[HSE06+D3(BJ)] NbV3O10 (Pm) (remark: doubtful: it includes the strain energy of another functional's geometry): mixing energy relative to V₂O₅ and Nb₂O₅ in the P21/m structure = 12.76 meV atom⁻¹